First-principles data

Within PET-OMat-S (machine-learned potential), In2ScAlAs4 (P3m1) (remark: without LO-TO splitting) is found to have an ω_max(Γ) of 321 cm^-1.
Within DFT-LDA, GeO2 (Cc) (remark: doubtful) is found to have a hole eff. mass (directional harmonic avg.) of 4.973 m₀.